Calculated properties

Task: estimate the r²SCAN result for the (110) surface of Mn2FeCo (F-43m) (remark: on (110), nearest to Fe).
Answer: E_a(H2(g) dissociative adsorption, r2SCAN) 0.033 eV

Q: What does r²SCAN give for ordered Hg0.5Zn0.5O (101) (C2/c) (remark: on (101), nearest to O and Zn)?
A: The E_a(H2(g) dissociative adsorption, r2SCAN) is 0.237 eV, the DFT-r2SCAN reaction barrier for H2 dissociation from the adsorbed molecular precursor is 0.32 eV, the transition-state energy E_TS for dissociative adsorption of H2 (r²SCAN) is 0.24 eV and the r2SCAN final-state (FS) energy of H2 split into neighbouring adsorbates is -0.07 eV.

Q: What does r²SCAN give for ordered Hf0.5Zr0.5Mo2 (311) (F-43m) (remark: on the first side of (311), with the saddle 0.53 eV below the gas)?
A: The E_a(H2(g) dissociative adsorption, r2SCAN) is 0 eV.

Q: What does the study of a molecule's splitting in DFT (r2SCAN, on a path from the gas that only a learned potential relaxed) give for ordered In0.5Al0.5N (110) (I-42d) (remark: on (110))?
A: The E_a(H2(g) dissociative adsorption, r2SCAN) is 0 eV.

Q: What does r²SCAN give for the (100) surface of GaCr4S8 (F-43m) (remark: on (100), nearest to S)?
A: The E_a(H2(g) dissociative adsorption, r2SCAN) is 1.04 eV, the DFT-r2SCAN reaction barrier for H2 dissociation from the adsorbed molecular precursor is 1.13 eV and the transition-state energy E_TS for dissociative adsorption of H2 (r²SCAN) is 1.04 eV.

Task: estimate the r²SCAN result for the (0001) surface of Co2AlSi2 (P-3m1) (remark: on (0001), next to Co and Si).
Answer: E_a(H2(g) dissociative adsorption, r2SCAN) 0.85 eV, r2SCAN final-state (FS) energy of H2 split into neighbouring adsorbates -0.46 eV and transition-state energy E_TS for dissociative adsorption of H2 (r²SCAN) 0.85 eV

Task: estimate the r²SCAN result for CrB-type strontium monogermanide (010) (remark: on (010), next to Ge and Sr).
Answer: E_a(H2(g) dissociative adsorption, r2SCAN) 0.33 eV, r2SCAN final-state (FS) energy of H2 split into neighbouring adsorbates 0.01 eV and transition-state energy E_TS for dissociative adsorption of H2 (r²SCAN) 0.33 eV

Task: estimate the r²SCAN result for P2S7 (010) (P21/c) (remark: on (010), next to P and S).
Answer: E_a(H2(g) dissociative adsorption, r2SCAN) 1.557 eV, r2SCAN final-state (FS) energy of H2 split into neighbouring adsorbates 0.76 eV and transition-state energy E_TS for dissociative adsorption of H2 (r²SCAN) 1.56 eV

Q: What does the study of a molecule's splitting in DFT (r2SCAN, on a path from the gas that only a learned potential relaxed) give for the (10-10) surface of Y7Rh3 (P63mc) (remark: on (10−10))?
A: The E_a(H2(g) dissociative adsorption, r2SCAN) is 0 eV.

Q: What does r²SCAN give for beta-lead monoxide (100) (remark: on (100), nearest to O and Pb)?
A: The E_a(H2(g) dissociative adsorption, r2SCAN) is 1.301 eV, the r2SCAN final-state (FS) energy of H2 split into neighbouring adsorbates is 1.30 eV and the transition-state energy E_TS for dissociative adsorption of H2 (r²SCAN) is 1.30 eV.

Task: estimate the r²SCAN result for ZnTmCsTe3 (011) (Cmcm) (remark: on (011), next to Te and Zn).
Answer: E_a(H2(g) dissociative adsorption, r2SCAN) 1.11 eV, DFT-r2SCAN reaction barrier for H2 dissociation from the adsorbed molecular precursor 1.31 eV, transition-state energy E_TS for dissociative adsorption of H2 (r²SCAN) 1.11 eV and r2SCAN final-state (FS) energy of H2 split into neighbouring adsorbates 1.01 eV

Task: estimate the r²SCAN result for AlZr6O (3-2-12) (R-3) (remark: on (3−2−12), with the saddle 0.36 eV below the gas).
Answer: E_a(H2(g) dissociative adsorption, r2SCAN) 0 eV

Q: What does r²SCAN give for Ti7Ga2O6 (20-1) (C2/m) (remark: on the O side of (20−1), with the saddle 0.24 eV below the gas)?
A: The E_a(H2(g) dissociative adsorption, r2SCAN) is 0 eV.

Q: What does the study of a molecule's splitting in DFT (r2SCAN, on a path from the gas that only a learned potential relaxed) give for Sc4N (24-1) (C2/c) (remark: on (24−1))?
A: The E_a(H2(g) dissociative adsorption, r2SCAN) is 0 eV.

Q: What does r²SCAN give for Cu2DyGe2 (001) (I4/mmm) (remark: on (001), next to Dy and Ge)?
A: The E_a(H2(g) dissociative adsorption, r2SCAN) is 0.09 eV, the DFT-r2SCAN reaction barrier for H2 dissociation from the adsorbed molecular precursor is 0.33 eV, the transition-state energy E_TS for dissociative adsorption of H2 (r²SCAN) is 0.09 eV and the r2SCAN final-state (FS) energy of H2 split into neighbouring adsorbates is -0.19 eV.

Task: estimate the r²SCAN result for the (131) surface of HfGaGe (Cmcm) (remark: on (131), with the saddle 0.12 eV below the gas).
Answer: E_a(H2(g) dissociative adsorption, r2SCAN) 0 eV

Task: estimate the r²SCAN result for the (110) surface of In8As7P (F-43m) (remark: on the In4As3P side of (110), next to In and P).
Answer: E_a(H2(g) dissociative adsorption, r2SCAN) 0.986 eV, r2SCAN final-state (FS) energy of H2 split into neighbouring adsorbates 0.11 eV and transition-state energy E_TS for dissociative adsorption of H2 (r²SCAN) 0.99 eV

Task: estimate the r²SCAN result for Ag2GeS3 (100) (Cmc21) (remark: on (100), next to Ge and S).
Answer: E_a(H2(g) dissociative adsorption, r2SCAN) 1.707 eV, r2SCAN final-state (FS) energy of H2 split into neighbouring adsorbates 1.38 eV and transition-state energy E_TS for dissociative adsorption of H2 (r²SCAN) 1.71 eV

Q: What does r²SCAN give for cubic gallium(III) antimonide (110) (remark: on (110), next to Ga and Sb)?
A: The E_a(H2(g) dissociative adsorption, r2SCAN) is 1.045 eV, the r2SCAN final-state (FS) energy of H2 split into neighbouring adsorbates is 0.11 eV and the transition-state energy E_TS for dissociative adsorption of H2 (r²SCAN) is 1.05 eV.

Q: What does r²SCAN give for the (010) surface of Tb2MgNi2Cd2 (Cmmm) (remark: on the Cd side of (010), nearest to Cd)?
A: The E_a(H2(g) dissociative adsorption, r2SCAN) is 0.433 eV.

Q: What does r²SCAN give for Zn4Ir2Ac (110) (P42/mnm) (remark: on (110), nearest to Ir)?
A: The E_a(H2(g) dissociative adsorption, r2SCAN) is 0.057 eV.

Q: What does r²SCAN give for ordered Hg0.8Cd0.2S (11-20) (P3m1) (remark: on (11−20), next to Hg and S)?
A: The E_a(H2(g) dissociative adsorption, r2SCAN) is 1.17 eV, the r2SCAN final-state (FS) energy of H2 split into neighbouring adsorbates is 0.40 eV and the transition-state energy E_TS for dissociative adsorption of H2 (r²SCAN) is 1.17 eV.

Q: What does r²SCAN give for Be3Nb (0001) (R-3m) (remark: on the NbBe2 side of (0001), with the saddle 0.18 eV below the gas)?
A: The E_a(H2(g) dissociative adsorption, r2SCAN) is 0 eV.

Q: What does r²SCAN give for Mn7GeN2 (100) (P4/mmm) (remark: on the Mn3Ge side of (100), next to Mn)?
A: The E_a(H2(g) dissociative adsorption, r2SCAN) is 0.005 eV, the DFT-r2SCAN reaction barrier for H2 dissociation from the adsorbed molecular precursor is 0.09 eV, the transition-state energy E_TS for dissociative adsorption of H2 (r²SCAN) is 0.00 eV and the r2SCAN final-state (FS) energy of H2 split into neighbouring adsorbates is -0.58 eV.

Q: What does r²SCAN give for the (011) surface of La6CoPd2 (P21/c) (remark: on (011), with the saddle 0.13 eV below the gas)?
A: The E_a(H2(g) dissociative adsorption, r2SCAN) is 0 eV.

Task: estimate the r²SCAN result for the (010) surface of Ag2HgSnTe3S (Cm) (remark: on (010), next to Hg and Te).
Answer: E_a(H2(g) dissociative adsorption, r2SCAN) 1.098 eV and transition-state energy E_TS for dissociative adsorption of H2 (r²SCAN) 1.10 eV

Task: estimate the r²SCAN result for InCa (110) (Pm-3m) (remark: on (110), nearest to Ca).
Answer: E_a(H2(g) dissociative adsorption, r2SCAN) 0.03 eV and transition-state energy E_TS for dissociative adsorption of H2 (r²SCAN) 0.03 eV

Task: estimate the r²SCAN result for the (0001) surface of Y4GaN3 (P63/mmc) (remark: on the Y side of (0001), nearest to Y).
Answer: E_a(H2(g) dissociative adsorption, r2SCAN) 0.157 eV and transition-state energy E_TS for dissociative adsorption of H2 (r²SCAN) 0.16 eV

Task: estimate the r²SCAN result for chalcopyrite cadmium germanium diarsenide (110) (remark: on (110), next to As and Cd).
Answer: E_a(H2(g) dissociative adsorption, r2SCAN) 0.93 eV, r2SCAN final-state (FS) energy of H2 split into neighbouring adsorbates 0.69 eV and transition-state energy E_TS for dissociative adsorption of H2 (r²SCAN) 0.93 eV

Task: estimate the r²SCAN result for the (10-10) surface of InZr3N2 (P63/mmc) (remark: on (10−10), with the saddle 0.07 eV below the gas).
Answer: E_a(H2(g) dissociative adsorption, r2SCAN) 0 eV

Q: What does r²SCAN give for the (001) surface of Mg2Zr (C2/m) (remark: on (001), next to Mg)?
A: The E_a(H2(g) dissociative adsorption, r2SCAN) is 0.343 eV, the r2SCAN final-state (FS) energy of H2 split into neighbouring adsorbates is -1.20 eV and the transition-state energy E_TS for dissociative adsorption of H2 (r²SCAN) is 0.34 eV.

Task: estimate the r²SCAN result for NbBa2O4 (001) (I4/mmm) (remark: on (001), next to Ba and O).
Answer: E_a(H2(g) dissociative adsorption, r2SCAN) 0.23 eV, r2SCAN final-state (FS) energy of H2 split into neighbouring adsorbates 0.19 eV and transition-state energy E_TS for dissociative adsorption of H2 (r²SCAN) 0.23 eV